Task: estimate the LDA result for RuNi in Pm-3m.
Answer: ΔHf 0.30 eV per atom

Q: What does r2SCAN+rVV10 give for silver tantalate in Cmcm?
A: The ΔHf is -2.07 eV per atom.

Task: estimate the PET-OMAD-S (machine-learned potential) result for InB7N8 in Imm2 (remark: doubtful: it includes the strain energy of another functional's geometry).
Answer: ΔHf -0.56 eV per atom

Q: What does PBEsol give for Cs2InAlH6 in Fm-3m?
A: The ΔHf is -0.15 eV per atom.

Q: What does MACE-MPA-0 (machine-learned potential) give for HfSi3O8 in C2?
A: The ΔHf is -3.08 eV per atom.

Q: What does r2SCAN give for PbSi11 in P3m1?
A: The ΔHf is 0.12 eV per atom.

Task: estimate the PBE result for niobium(V) oxide in I4/mmm.
Answer: ΔHf -2.61 eV per atom
As measured, Nb2O5 (monoclinic) has a formation enthalpy of -1897 kJ/mol (298 K).

Q: What does AM05 give for MgAu3 in Cmmm (remark: doubtful: it includes the strain energy of another functional's geometry)?
A: The ΔHf is -0.36 eV per atom.

Q: What does PBE give for TiCuAs in P6_3/mmc?
A: The ΔHf is -0.35 eV per atom.

Q: What does PET-OMat-S (machine-learned potential) give for Ag3CuPd2Sn2 in Pm?
A: The ΔHf is -0.18 eV per atom.

Q: What does SevenNet-0 (machine-learned potential) give for ordered Mg0.4Cd0.6O in Imm2?
A: The ΔHf is -1.67 eV per atom.

Task: estimate the PBE result for KMoO4 in I4_1/a.
Answer: ΔHf -1.71 eV per atom

Task: estimate the PBE result for Ag3Ga3Sn2 in Pmm2.
Answer: ΔHf 0.04 eV per atom

Q: What does PBE give for LMP in Fdd2 (remark: not the ground state)?
A: The ΔHf is -2.09 eV per atom.

Q: What does PBE+rVV10L give for TiSnWSe6 in Cm (remark: doubtful: it includes the strain energy of another functional's geometry)?
A: The ΔHf is -0.56 eV per atom.

Task: estimate the MACE-MPA-0 (machine-learned potential) result for Na12In2CuAgO8 in Amm2.
Answer: ΔHf -1.19 eV per atom

Q: What does PBEsol give for double perovskite Ba2ScNbO6 in Fm-3m?
A: The ΔHf is -3.27 eV per atom.

Task: estimate the rev-vdW-DF2 result for Cd5SeTe4 in I4/mmm.
Answer: ΔHf -0.39 eV per atom

Task: estimate the r2SCAN+rVV10 result for cesium magnesium iodide in P6_3/mmc (remark: doubtful: it includes the strain energy of another functional's geometry).
Answer: ΔHf -1.71 eV per atom

Task: estimate the r2SCAN result for Zr3NbTi4Si8 in Pmm2 (remark: doubtful: it includes the strain energy of another functional's geometry).
Answer: ΔHf -0.49 eV per atom

Task: estimate the vdW-DF-cx result for SrTiNi2Bi2 in R3m.
Answer: ΔHf -0.36 eV per atom

Task: estimate the LDA result for Pd2Ir2GeSi in P-6m2.
Answer: ΔHf -0.22 eV per atom

Task: estimate the PBEsol result for TaNbCN in P4/mmm.
Answer: ΔHf -0.91 eV per atom

Q: What does PBEsol give for Mn2NCl in P-4m2?
A: The ΔHf is -0.24 eV per atom.

Task: estimate the MACE-MPA-0 (machine-learned potential) result for SrBaH4 in P4/mmm.
Answer: ΔHf -0.55 eV per atom

Task: estimate the LDA result for HfTiTaN3 in P3m1.
Answer: ΔHf -1.90 eV per atom

Q: What does r2SCAN give for Cr2Br5 in C2/c (remark: doubtful: it includes the strain energy of another functional's geometry)?
A: The ΔHf is -1.02 eV per atom.

Task: estimate the LDA result for NaLiAg2Te2 in P-3m1 (remark: doubtful: it includes the strain energy of another functional's geometry).
Answer: ΔHf -0.49 eV per atom

Q: What does WC give for Cu2NiAg in F-43m?
A: The ΔHf is 0.16 eV per atom.

Q: What does PBE give for ZrSnSe4 in I-4 (remark: doubtful: it includes the strain energy of another functional's geometry)?
A: The ΔHf is -0.63 eV per atom.

Q: What does LDA give for WPdGe in P-62m (remark: doubtful: it includes the strain energy of another functional's geometry)?
A: The ΔHf is 0.06 eV per atom.

Q: What does PBEsol give for CuAlMo2O8 in P2?
A: The ΔHf is -2.00 eV per atom.